{"compound": "SiAsS", "space_group": "#12", "method": "r2SCAN+rVV10", "magnetic moment per atom [Bohr magnetons per atom]": 0.00}
{"compound": "AgSbS", "space_group": "#62", "method": "DFT-HSE06", "magnetic moment per atom [Bohr magnetons per atom]": 0.00}